DFT results

compound; space group; system; method; remark; result
monoclinic hafnium oxide; #14; (H_i + F_O) complex, charge -2, at a 4-fold site of O, C1 symmetry, local vibrational mode: the highest of 3; HSE06 at r2SCAN's lattice; -; ω_harm 1702 1/cm
polar o-phase (Pca21) Hf0.5Zr0.5O2 (001) film with 6 layers of metal ions and vacuum on both sides; -; polar axis c, Hf and Zr in alternate planes, with 2 × (OH⁻ added on the positive face and H⁺ added on the negative face) per 26 Å² cell, faces named by its polarization as cut; r2SCAN+rVV10; "not checked against measurements; the film left that phase as it relaxed, and what it became depends on the search"; "effective coordination number in cation layer 1, counted from the positively polarized surface 6.2; effective coordination number in cation layer 2, counted from the positively polarized surface 6.6; effective coordination number in cation layer 3, counted from the positively polarized surface 6.7; effective coordination number in cation layer 4, counted from the positively polarized surface 6.7; effective coordination number in cation layer 5, counted from the positively polarized surface 6.6; effective coordination number in cation layer 6, counted from the positively polarized surface 6.2"
clean Ge(001)-(2×1) under −3.0% biaxial strain; -; reaction AsH3(g) → AsH2* + H* (dissociative adsorption) at the two atoms of one dimer (bare Ge and bare Ge), 2.41 nm² simulation cell; RPBE//r2SCAN+rVV10; not checked against measurements; "ΔE_ads before reaction (negative if bound) -0.17 eV; product energy referenced to the separated reactants -0.93 eV"
gas-phase ion-pair formation e⁻ + SnCl2(NEtMe) → SnCl(NEtMe)⁺ + Cl⁻ + e⁻; -; -; PBE0-D3(BJ)//ωB97X-D3(BJ); not checked against measurements; minimum energy thermochemically required for the reaction at 0 K 6.44 eV
Al substituting for Sc at the asymmetric 35.4° grain boundary (1 -4 1)/(-11 -4 5) (Σ27) in L12 Al3Sc; -; lowest arrangement found, 1.88 antisite atoms per nm²; r2SCAN + Landauer transport; this method missed its lab check on pure metals' clean boundaries; "area-specific resistance 1.70 fΩ m²; mean electron reflection probability for incidence from the (1 -4 1) grain 49.9 %; mean electron reflection probability for incidence from the (-11 -4 5) grain 48.7 %; area-normalized Landauer conductance 0.2894 ×10¹⁵ S/m²"
F⁻-induced scission of the Ti–O bond of Ti(OH)3-OSi(OH)3 (a model cluster for Ti silicate) in water; -; 3 additional explicit waters, etchant concentration 1 mol/L, via initial coordination of the entering group to the metal; ωB97M-V/SMD//B3LYP-D4; "this method missed its lab check; includes the metal's uptake of water; the metal may hold too few waters; forms with a further bridge, which can be much lower, were left out"; "ΔE_elec of the reactant complex vs. separated reactants -85.4 kJ/mol; electronic energy of transition state 1 (titanium–fluorine bond formation) referenced to the infinitely separated reactants -76.4 kJ/mol; ΔEel(INT1, bond intact, new non-aqua ligand on the metal) vs. separated reactants -115.3 kJ/mol; TS2 electronic energy (2 × H transfer, vs. free reactants) -63.0 kJ/mol; electronic energy change from separated reactants to the second intermediate, in which the metal has gained a ligand other than water and the bond is still intact -83.9 kJ/mol; ΔEel of the Ti–O bond-breaking transition state TS3 vs. separated reactants -78.2 kJ/mol"
gas-phase dissociative ionization e⁻ + Ir(iPr-amd)(CO)2 → Ir(iPr-amd)(CO) + CO⁺ + 2 e⁻; -; iPr-amd: N,N'-diisopropylacetamidinato; r2SCAN-D4//ωB97X-D3(BJ); not checked against measurements; minimum energy thermochemically required for the reaction at 0 K 16.97 eV
β-Si3N4(0001) slab capped with 6.0 NH2/nm² and 6.0 NH/nm²; -; etch step (*N)2(*NH)Si(OCH3) + HF(g) + H2O(g) → (*N)2SiF(OCH3)···*NH2 + H2O(g) (HF adding across the Si-N back bond (to *NH), with H2O as the proton's relay), lateral cell size: 1.50 nm²; HSE06-D3(BJ)//r2SCAN+rVV10; not checked against measurements; "E(slab with both reactants co-adsorbed) − E(slab) − ΣE(isolated molecules) -1.23 eV; reaction energy ΔEr (free reactants → free products) 0.36 eV; reaction energy ΔEr (free reactants to adsorbed products, desorption excluded) -0.12 eV; E_des of the gaseous product 0.48 eV"
interstitial O in amorphous In-Ga-O with an In/Ga atomic ratio of 1/5; -; site optimized at q = 0 to a peroxide unit, with Ga neighbors 1.99 and 2.07 Å from one O and 1.88 and 2.34 Å from the other; DD-PBE0; "a learned potential made the glass; not checked against measurements, and a related check on crystals missed; a single hole may be bound too weakly; one site in one model; a lower form of another sort isn't counted"; effective U of the defect -0.53 eV
SiMe3(NMe2) adsorbed on hydroxylated rutile SnO2(110), with 4.7 terminal OH and 4.7 bridging OH per nm²; -; non-dissociative adsorption, θ = 0.78 nm⁻²; r2SCAN+rVV10; -; "net atoms-in-molecules (Bader) charge on the adsorbate 0.07 e; adsorbate-induced shift of the vacuum level -0.39 eV"
regular Si-Si bond with added 2 H near the interface of SiO2 on Si(001); -; distance from interface 2 into the amorphous SiO2: 0.2 Å; r2SCAN; "one site in one model; not checked against measurements"; passivation energy E_pass vs. molecular H2 (EF = Ev + Eg/2 of Si, exothermic if negative) 0.40 eV
gaseous IrCp(NCMe); -; name: (acetonitrile)(cyclopentadienyl)iridium; B2GP-PLYP-D3(BJ)//ωB97X-D3(BJ); "not checked against measurements; spin-contaminated"; "adiabatic electron affinity 0.77 eV; vertical photodetachment energy of the anion 1.13 eV"
bare Co(0001); -; "C atom (in C2H5; bonded to 3 H and C, and to Co of the surface) of reacted AlEt3 (split into C4H10Al (on Co) and C2H5 (on Co)), coverage 1.19 per nm²"; r2SCAN ΔSCF on r2SCAN+rVV10 geometries; "its lab check passed, but had no case like this; other products may be lower"; carbon 1s electron binding energy below the Fermi level after calibration against a single experimental peak 284.74 eV
HF attack on an In(OH)F(H2O)-OIn(OH)2(H2O) cluster representing In2O3 with In–O bond rupture in aqueous medium; -; 3 additional explicit waters, etchant concentration 1 mol/L, via initial coordination of the entering group to the metal; ωB97M-V/C-PCM//B3LYP-D4; "this method missed its lab check; the change with temperature is unreliable; the metal has fewer neighbors than in many solids, so may react far more easily than its film; the metal may hold too few waters; ωB97M-V's barriers on metals are below measured ones; forms with a further bridge, which can be much lower, were left out"; common logarithm of the transition-state theory (TST) rate per bond per second in 1 molar etchant at 80 °C 5.2
H-passivated Si(100)-2×1 with each dimer atom bonded to one H; -; Mo(C6H6)2 adsorbed, lateral cell area 1.18 nm², under 10 Pa of gas; transition-state theory on HSE06-D3(BJ)//r2SCAN+rVV10; "not checked against measurements; a structure isn't fully relaxed"; log10 θeq of the intact molecule at 250 °C, neglecting reactions -6.4
bare Rh(111); -; "C atom (in C2H5; bonded to 2 H and C, and to 2 Rh of the surface; one of 2 alike) of reacted GaEt3 (split into C2H5Ga (on Rh) and 2 × C2H5 (on Rh)), coverage 1.01 per nm²"; r2SCAN on r2SCAN+rVV10 geometries; other products may be lower; "ground-state Bader charge of C -0.21 e; Bader charge of C with the core hole (hole charge included) -1.04 e; core-hole-induced increase in the adsorbate's Bader electron count (overestimates CT) 0.81; full span of initial-state C 1s XPS shifts within the set of like atoms (highest − lowest) 0.13 eV"